| formula | space group | system | functional | remark | result |
|---|---|---|---|---|---|
| PNbS4 | Cm | - | r2SCAN+D3(BJ) | - | directional harmonic mean hole mass ⟨1/mh*⟩⁻¹ 0.688 m_e |
| SnO2 | P6222 | - | WC | doubtful | directional harmonic mean hole mass ⟨1/mh*⟩⁻¹ 5.234 m_e |
| Ga2AlAs3 | Imm2 | -2% biaxial strain parallel to (001) | GLLB-SC | - | directional harmonic mean hole mass ⟨1/mh*⟩⁻¹ 0.179 m_e |
| W3MoS2Se6 | P3m1 | - | r2SCAN+rVV10 | - | directional harmonic mean hole mass ⟨1/mh*⟩⁻¹ 0.936 m_e |
| Ge6SeTe5 | Cm | - | DFT-r2SCAN | - | directional harmonic mean hole mass ⟨1/mh*⟩⁻¹ 0.212 m_e |
| Mg4CdO5 | I4/mmm | on the lattice of Mg4ZnO5 | PW91 | - | directional harmonic mean hole mass ⟨1/mh*⟩⁻¹ 0.604 m_e |
| GeSi7C8 | Pm | - | DFT-r2SCAN | - | directional harmonic mean hole mass ⟨1/mh*⟩⁻¹ 0.674 m_e |
| MgCdCu4Si2Se8 | Pm | +1% biaxial strain parallel to (001) | DFT-PBEsol | - | directional harmonic mean hole mass ⟨1/mh*⟩⁻¹ 0.271 m_e; total energy per atom referenced to zero strain 1.436 meV/atom; half-trace of the in-plane stress tensor (compression negative) 1.091 GPa |